Formula, Space group, System, Theory, Remark, γ_surf [J m-2], expt.
BaMg2BiSb, Pnma, (201) surface, r2SCAN meta-GGA, -, 0.55, -
LiNaTe6(11-21) surface, P3m1, -, r2SCAN+rVV10, -, 0.33, -
KSbS2(11-2) surface, C2/c, -, r2SCAN+rVV10, -, 0.33, -
ZrYB4(10-13) surface, P6/mmm, -, r2SCAN meta-GGA, -, 2.61, -
cubic titanium dioxide(331) surface, Fm-3m, -, r2SCAN meta-GGA, perhaps lowered by a distortion, 0.68, "TiO2 (rutile, P42/mnm): mean surface energy 2.2 J/m² (anhydrous surface)"
L12 titanium trialuminide(221) surface, Pm-3m, -, DFT (PBEsol), -, 1.45, -
ZrRuTe, F-43m, (100) surface, r2SCAN meta-GGA, -, 1.63, -
Sc2SrSe4(110) surface, P2/m, -, r2SCAN+rVV10, -, 0.66, -
MnCaB4(021) surface, Pbam, -, r2SCAN meta-GGA, -, 2.10, -
Cs4Te2Se3S(10-1) surface, Pm, -, r2SCAN+rVV10, -, 0.24, -
vacancy-ordered double perovskite cesium tellurium bromide(111) surface, -, -, r2SCAN+rVV10, -, 0.15, -
barium cerate (BaCeO3), Pnma, (101)-oriented surface, r2SCAN meta-GGA, -, 0.83, -
Ag2Cs3(112) surface, C2/m, -, DFT (PBEsol), -, 0.16, -
CuPrRaS3(011) surface, Pnma, -, r2SCAN+rVV10, -, 0.84, -
NaCaTi2W2Co4GeAs5, Pm, "(001) surface, no spin", r2SCAN meta-GGA, -, 0.99, -
GeSeS, I212121, (110) surface, r2SCAN meta-GGA, -, 0.42, -
Al4Os8Ge3Si6(10-1) surface, Cc, -, DFT (PBEsol), may be polar, 2.45, -
Ta3C2H(0001) surface, R3m, -, r2SCAN meta-GGA, -, 1.95, -
Ni3Ge, P63/mmc, "(10-11) surface, no spin", r2SCAN meta-GGA, -, 1.89, -
BiMgNa(100) surface, Pbca, -, r2SCAN meta-GGA, -, 0.49, -
Ag2CdGeS4, Pna21, (011) surface, r2SCAN meta-GGA, -, 0.40, -
RuTiSi(100) surface, Pnma, -, r2SCAN meta-GGA, -, 2.45, -
GaSiSb(101) surface, P41212, -, r2SCAN meta-GGA, may be polar, 0.88, -
PtBaSi2P(105) surface, I4mm, -, DFT (PBEsol), -, 0.96, -
SnIn2HgP4(001) surface, I-42m, -, r2SCAN meta-GGA, -, 0.70, -
ScNiZn, Cmcm, "(011) surface, no spin", r2SCAN meta-GGA, -, 1.55, -
Be2GeO4(01-12) surface, R-3, -, r2SCAN meta-GGA, -, 1.44, -
rubidium molybdate (Rb2MoO4), C2/m, (100)-oriented surface, r2SCAN meta-GGA, -, 0.22, -
GaCuYSi(131) surface, Cmcm, -, r2SCAN meta-GGA, -, 1.35, -
ReMoSi2(10-10) surface, P-6m2, -, r2SCAN meta-GGA, -, 2.66, -
nitryl fluoride (NO2F), Cmcm, (112)-oriented surface, r2SCAN+rVV10, -, 0.13, -
NbTlI3Br2Cl(01-1) surface, P1, -, r2SCAN+rVV10, -, 0.15, -